Calculated properties

amorphous Al2O3 with 7.2 OH per nm², reaction O-H* + MoCl5 → O-MoCl4* + HCl at a full inhibitor layer of phenol (bound by phenol + OH* → C6H5O* + H2O; 3.6 per nm²), less one molecule per cell,, 1.11 nm² cell | optB88-vdW//r²SCAN+rVV10 (remark: not checked against measurements; one patch of a glass that a learned potential made; the slab has a lower form) | transition-state energy (relative to the separated reactants): -0.46 eV | activation barrier (from the adsorbed state): 0.96 eV | shift of the transition-state energy by the inhibitor (inhibited less uninhibited surface, each at its best site): 0.76 eV | reaction energy (from the separated reactants to the adsorbed products): -1.00 eV | reaction energy (from the separated reactants to the separated products): -0.80 eV
first transition state in the aqueous cleavage of the Si-O bond of Si(CH3)3-OSi(CH3)3 by OH⁻, 3 further explicit waters, etchant at 1 mol/L, associative path; at this point: Si-O forms | B3LYP-D4/C-PCM | Si-O distance (bond to the leaving group): 1.763 Å | magnitude of the imaginary frequency: 113 cm-1 | Si-O distance (forming bond): 2.340 Å | angle between the forming bond and the bond to the leaving group: 177 degrees
(0001)-oriented cobalt with a clean surface, etch step HBr(g) → Br (on 3 Co) + H (on 3 Co) (HBr breaking its H-Br bond), surface area of 0.84 nm² per cell | r²SCAN+rVV10 (remark: not checked against measurements; no saddle was found) | activation barrier (from the start of the path): 0.00 eV
cation-codoped polar orthorhombic Hf0.5Zr0.5O2 containing In (12.5% of cation sites) and Nb (12.5% of cation sites), zero external stress, one Hf12Zr12In4Nb4O64 SQS supercell, one domain, index 1 for the long axis and 3 for the polar axis, pointing along P relative to fluorite | r²SCAN+rVV10 (remark: not checked against measurements) | piezoelectric constant e33: -1.75 C/m² | piezoelectric constant e31: -2.55 C/m² | piezoelectric constant e32: -1.88 C/m² | piezoelectric constant e15: -0.38 C/m² | piezoelectric constant e24: 0.69 C/m²
uncovered (111) face of iridium, surface Ir atom (bonded to 9 Ir, and to C of the adsorbate; 0.1 Å above the adsorbate-free surface's top heavy atom) beside the adsorbed product of the step Me* → CH2* + H* (earlier: Me is adsorbed alone), at a coverage of 0.98/nm² | RPBE ΔSCF on r²SCAN+rVV10 geometries (remark: the product may have lower forms) | core-level Ir 4f7/2 binding energy (from the Fermi level, calibrated to one measured line): 60.56 eV | core-level Ir 4f7/2 binding-energy shift (relative to the substrate's own line): -0.24 eV
Heusler ScPd2In [Fm-3m], r2SCAN structure | HSE06 + Boltzmann transport with a constant mean free path (remark: the same calculation in r2SCAN missed its lab check; the lattice has imaginary phonons at 295 K in one or more functionals) | ordinary weak-field Hall coefficient at 295 K (negative if electron-like): 0.926 ×10⁻¹⁰ m³/C
GaAs, Pt at the Ga position (Pt_{Ga}), net magnetization 0 μB (q = -1), 1 μB (q = -2) | HISS (remark: the spin is unsure; a lower electronic state was found; such values missed their lab check) | emission width at 0 K (electron capture at charge -1): 0.10 eV
β-Si3N4 [P63/m], Hg on Si's site, net spin 1 μB at charge -1 and 0 μB at charge -2 | HSE06 hybrid DFT (remark: such barriers missed their lab check, and real ones can be far lower) | Marcus capture barrier (hole capture at charge -2): 0.44 eV
gas-phase reaction P(OMe)3 → PH(OMe)2 + HCHO | PBE0-D3(BJ) (remark: not checked against measurements) | activation enthalpy at 298 K (one step): 256.1 kJ/mol | activation entropy at 298 K and 1 bar (one step): -17 J/(mol K)
AlCl on the Al-terminated (110) surface of Al3Ta | detailed balance with unit sticking on optB88-vdW//rev-vdW-DF2 (remark: the same calculation in rev-vdW-DF2 missed its lab check on binding energies; some starts fell apart, so it may be short-lived) | log10 of the desorption rate constant in s⁻¹ (200 °C): 1.5 | log10 of the desorption rate constant in s⁻¹ (300 °C): 4.0 | log10 of the desorption rate constant in s⁻¹ (400 °C): 5.7
ZrAl3 [I4/mmm], (112) surface, outer planes as cut: Al2/Zr/Al/Al2 at depths of 0.0/0.6/0.7/1.3 Å, axes: 4.0 × 4.0 × 17.3 Å | RPBE//rev-vdW-DF2 (remark: not checked against measurements) | surface energy (at mid-range chemical potentials): 1.22 J/m2
LiPdIn2 [#225], r2SCAN-relaxed structure | r²SCAN+SOC | product ρλ of resistivity and mean free path (constant mean free path): 12.3 ×10⁻¹⁶ Ω m²
N on O's site in amorphous Ga-Zn oxide (Ga:Zn = 2:1), at an O site originally bonded to Ga at 1.89 Å, Ga at 1.93 Å, Ga at 1.96 Å, Fermi level at the conduction band minimum, against ½N2 and ½O2 | HSE06 hybrid DFT (remark: a learned potential made the glass; not checked against measurements, and a related check on crystals missed; one site in one model; includes a lasting rearrangement of the glass) | formation energy (charge +1): 5.94 eV | formation energy (charge -1): 2.97 eV
dissociation of an isolated PtOCl molecule into PtCl and O⁻ upon capture of a free electron | r²SCAN-D4//ωB97X-D3(BJ) (remark: not checked against measurements; a ground state's spin is unsure) | thermochemical threshold energy at 0 K: 3.26 eV
a-Ta2O5 with an OH site density of 4.7 sites/nm², reaction O-H* + Hf(NO3)4 → O-Hf(NO3)3* + HNO3, A = 1.27 nm² per cell | HSE06-D3(BJ)//r²SCAN+rVV10 (remark: r2SCAN+rVV10 missed its lab check on barriers; one patch of a glass that a learned potential made; the saddle may be that of another motion; the slab has a lower form) | activation barrier (from the adsorbed state): 1.33 eV | transition-state energy (relative to the separated reactants): -1.16 eV
Heusler Ni2HfAl [Fm-3m], r2SCAN structure | r²SCAN+SOC + Boltzmann transport with a constant mean free path (remark: the same calculation in r2SCAN missed its lab check; the mean Hall coefficient's sign depends on the scattering that is assumed) | ordinary weak-field Hall coefficient at 295 K (negative if electron-like): -0.026 ×10⁻¹⁰ m³/C
dimerized Si(100) (2×1) with a single F chemisorbed on every dimer atom, one impact of a neutral 35 eV Ar atom, incident along the normal, on a line that passes 1.31 Å from Si 2.5 Å below the top and 0.63 Å from Si 3.9 Å below the top, slab at 0 K | RPBE on r²SCAN geometries (remark: not checked against measurements; one trajectory, not a mean) | lasting energy change (of the relaxed slab holding the Ar and whatever left it, at rest, over the untouched slab and the free projectile): 5.78 eV
clean (110) facet of W, dichlorodimethylsilane adsorbed, A = 1.13 nm² per cell | transition-state theory on optB88-vdW//r²SCAN+rVV10 (remark: not checked against measurements) | Arrhenius activation energy of molecular desorption (250 °C): 0.63 eV | log10 of the rate constant of molecular desorption in s⁻¹ (150 °C): 8.8 | log10 of the rate constant of molecular desorption in s⁻¹ (250 °C): 10.2 | log10 of the rate constant of molecular desorption in s⁻¹ (350 °C): 11.2 | log10 of the rate constant of molecular desorption in s⁻¹ (450 °C): 11.9
Mo(110) precovered with 0.5 ML O in threefold hollow sites (2×1), with 10.7 Cl/nm² then adsorbed, reaction Cl(g) → Cl(surface), surface area of 1.12 nm² per cell | RPBE//r²SCAN+rVV10 (remark: r2SCAN+rVV10 missed its lab check; a rebuilt layer, which a real surface needn't reach) | mean reaction energy (from zero up to this coverage): -2.47 eV
the aqueous cleavage of the Si-N bond of Si(NHSiH3)2(NH2)-NH2 (a cluster model of silicon nitride) by HF, 3 further explicit waters, etchant at 1 mol/L, associative path | DLPNO-CCSD(T)/CBS//B3LYP-D4 plus ωB97M-V/SMD solvation (remark: this method missed its lab check; the change with temperature is unreliable; ωB97M-V's Si-N barriers are far below those from measured etch rates) | log10 of the Eyring rate per bond in s⁻¹ (80 °C, 1 mol/L of etchant): 8.5
Rh(C2H4)2Cp adsorbed on Rh(111) | r²SCAN+rVV10//rev-vdW-DF2 (remark: the same calculation in rev-vdW-DF2 missed its lab check; the slab's lower magnetic state isn't used) | formation energy (against Rh(C2H4)2Cp(g)): -1.77 eV | formation energy (against Rh(s), CH4(g) and H2(g)): 9.74 eV
free-standing (001) slab of polar orthorhombic (Pca21) HfO2 with 3 cation layers, polarization along the c axis, (1×2) surface cell, 1 O²⁻ added to the positive side and 1 removed from the negative side per 52 Å² | HSE06 on r²SCAN+rVV10 geometries (remark: this method missed its lab check; it may have no barrier to the lower form; only metastable; the k-mesh can miss a band edge) | ionisation energy (from the bulk band edge, polarization's positive face): 9.46 eV | ionisation energy (from the bulk band edge, polarization's negative face): 8.62 eV
Rh self-diffusion along the coincidence interface of Rh(111) with Si-terminated 3C-SiC(111), matched at 4:3 surface cells, rotated by 30°, SiC strained by 0.7% and 0.7% | RPBE (remark: the same calculation in r2SCAN missed its lab check; an idealized interface; metastable, as the host can rebuild around the defect; may depend on the cell's width) | migration barrier of the Rh self-interstitial (along [-101]): 1.20 eV | migration barrier of the Rh self-interstitial (along [1-21]): 1.20 eV
isolated neutral Na–Y atom pair, most stable electronic state found, E = 0 for the dissociated atoms | scalar-relativistic LDA (remark: not checked against measurements) | interaction energy (0.2 Å apart): 8159.9 eV | interaction energy (0.25 Å apart): 5097.6 eV | interaction energy (0.3 Å apart): 3327.2 eV | interaction energy (0.35 Å apart): 2267.2 eV | interaction energy (0.4 Å apart): 1609.9 eV | interaction energy (0.45 Å apart): 1183.9 eV
cubic Sc2O3, Cr in an interstitial position (Cr_{i}) | r2SCAN meta-GGA | distance from the Cr atom to its nearest neighbour, O (charge +5): 1.78 Å | distance from the Cr atom to its nearest neighbour, O (charge +4): 1.88 Å | distance from the Cr atom to its nearest neighbour, O (charge +3): 1.99 Å | distance from the Cr atom to its nearest neighbour, O (charge +2): 2.04 Å | distance from the Cr atom to its nearest neighbour, O (charge +1): 2.10 Å | distance from the Cr atom to its nearest neighbour, O (charge 0): 2.13 Å
adsorbed SiHN(C(CH3)(NCH3))(CH3) on the (111) surface of copper | rev-vdW-DF2 | shortest bond from adsorbate N to surface Cu: 2.06 Å | shortest bond from adsorbate Si to surface Cu: 2.26 Å | longest C-N bond length within the adsorbate: 1.47 Å | C-C bond length within the adsorbate: 1.51 Å | N-Si bond length within the adsorbate: 1.81 Å | Si-H bond length within the adsorbate: 1.51 Å
reaction AlH3(N(CH3)3)* → AlH3* + N(CH3)3* on Al-terminated θ-CuAl2(001) precovered with 2.2 acac per nm², 1.83 nm² cell, acac: acetylacetonate | r²SCAN+rVV10//rev-vdW-DF2 (remark: the same calculation in rev-vdW-DF2 missed its lab check on clean surfaces' barriers; the surface itself rearranges; the layer rearranges into a higher form than its reference, and a lower one may exist; the layer has a lower arrangement that the search missed; only an estimate, as no saddle converged) | activation barrier from the adsorbed reactant: 1.22 eV
methylated amorphous SiO2 (a model of SiOCH), with 2.8 Si-CH3 and 1.4 OH per nm², trimethoxy(phenyl)silane adsorbed, 1.45 nm² cell | r²SCAN+rVV10 (remark: one patch of a glass that a learned potential made; the slab may have a lower form) | change in the cell's dipole moment on adsorption (positive if its positive end points outward): -0.14 e Å | zero-point correction to the adsorption energy: 0.06 eV | harmonic entropy of adsorption (250 °C, 1 bar): -223 J/(mol K)
gaseous SnOCl2, name: dichlorooxotin | PBE0-D3(BJ)//ωB97X-D3(BJ) (remark: not checked against measurements) | vertical ionization energy: 10.18 eV | adiabatic ionization energy: 9.75 eV | vertical electron affinity: 1.69 eV | adiabatic electron affinity: 3.08 eV | anion vertical detachment energy: 4.02 eV
reaction Pb(OH)2⁺(g) → Pb(OH)⁺(g) + OH(g) | ωB97M-V//ωB97X-D3(BJ) (remark: not checked against measurements) | dissociation energy at 0 K: 0.84 eV
gaseous Se(NMe2)(OH), name: (dimethylamido)(hydroxo)selenium | ωB97M-V//ωB97X-D3(BJ) | Se 4p share of the orbital emptied by vertical ionization: 87 % | O 2p share of the orbital emptied by vertical ionization: 6 % | root-mean-square radius of the orbital emptied by vertical ionization: 1.5 Å
amorphous indium zinc oxide with an atomic In:Zn ratio of 1:1, In atom (with a share of the trapped electrons; neighbours O at 2.10, 2.27 and 2.35 Å; H at 2.28 Å; nearest metal In at 2.92 Å; 1.86 Å from the defect) at an O vacancy holding one H (charge -1; as H on metal; the missing O was bonded to 4 In; nearest metals In at 1.9 Å, In at 2.1 Å, In at 2.3 Å, In at 2.6 Å and Zn at 3.1 Å) | r2SCAN meta-GGA (remark: a learned potential made the glass; it may ionize in a larger cell; metals trap two of the electrons, and in HSE06 such forms are almost never as stable as charge +1) | gain of s electrons in the atom's sphere (relative to the same atom without the defect): 0.24